DFT results

PBEsol at r2SCAN's lattice gives a complex of silicon replacing hafnium and magnesium replacing hafnium in hafnium oxide (space group No. 29) (C1-symmetric defect with net charge -2) (remark: the structure may be metastable in r2SCAN) an average distance between the defect Si atom and 2 neighboring O atoms of 1.696 Å.